Computed values

When Fe<sub>4</sub>ZrSi<sub>2</sub> in P4<sub>2</sub>/mnm, #136 (NSP calculation) is calculated with r2SCAN, the mean atomic volume is 12.2 Å³/atom.